Task: estimate the r2SCAN+D3(BJ) result for Pd7Cd (Fm-3m, no. 225).
Answer: mean atomic volume 15.1 A^3/atom

Q: What does DFT-r2SCAN give for stannite copper cadmium germanium selenide (uniaxial ε_[110] = +2.4%, ε⊥ = 0)?
A: The strain energy Es is 4.105 meV atom⁻¹ and the uniaxial stress (+ tensile, − compressive) is 2.458 GPa.

Task: estimate the SevenNet-0 (machine-learned potential) result for LaPtSbO6 (P-31m, no. 162).
Answer: enthalpy of formation -1.77 eV per atom

Task: estimate the PET-MAD-S 1.6 (machine-learned potential) result for ordered Mg0.5Zn0.5Se (P-6m2, no. 187).
Answer: enthalpy of formation -1.03 eV per atom

Task: estimate the DFT-r2SCAN result for Sc4PtInAlGa (R3m, no. 160).
Answer: electronic density of states near the Fermi level (within about 0.2 eV) 0.478 states/eV per atom

Q: What does HSE12+SOC give for C4H12Br6O4Ta2 (P-1, no. 2)?
A: The calculated min. direct gap is 3.944 eV.

Task: estimate the DFT-PBEsol result for Zr2RuCo (R-3m) (remark: not the ground state).
Answer: enthalpy of formation -0.44 eV per atom

Q: What does MACE-MPA-0 (machine-learned potential) give for PtAu2Cu4 (Cmmm, no. 65) (remark: without LO-TO splitting)?
A: The maximum zone-center phonon frequency (no LO-TO splitting) is 210 cm^-1.

Q: What does PET-OMAD-S (machine-learned potential) give for AgBiSiSe4 (C2, no. 5) (atomic ordering with C2 symmetry)?
A: The enthalpy of formation is -0.24 eV per atom.

Task: estimate the DFT-PBEsol result for Ag3NbSe2Te2 (Fmm2, no. 42).
Answer: mean atomic volume 24.8 A^3/atom

Task: estimate the DFT-PBEsol result for Mg2Al (Pnma, no. 62).
Answer: mean atomic volume 20.4 A^3/atom

Q: What does MACE-MPA-0 (machine-learned potential) give for CoRu2Ni3GeSi5 (P4mm, no. 99)?
A: The mean atomic volume is 12.4 A^3/atom.

Task: estimate the DFT-r2SCAN result for Sc7Ni2Te2 (Imm2, no. 44) (ε_[100] = -3%, uniaxial).
Answer: first-shell Ni bond distance (max.) 3.041 Å and avg. transverse strain εT 0.877 %

Task: estimate the OFR2 result for TiV4Nb (F-43m, no. 216).
Answer: electronic density of states near the Fermi level (within about 0.2 eV) 1.940 states/eV per atom

Q: What does MACE-MPA-0 (machine-learned potential) give for InAl5As5Sb (Cm, no. 8)?
A: The Hill shear modulus is 29.17 GPa, the VRH Young's modulus is 76.59 GPa, the Poisson's ratio from the Hill-averaged bulk and shear moduli is 0.313, the Vickers hardness (empirical model) is 4.404 GPa, the isotropic aggregate VP is 5.117 km/s and the transverse acoustic velocity vT in polycrystalline form is 2.669 km/s.

Q: What does LAK give for Ni3GeSi2 (Pmm2) (+6.75% shear strain between [001] and [100])?
A: The electronic density of states near the Fermi level (within about 0.4 eV) is 0.283 states/eV per atom.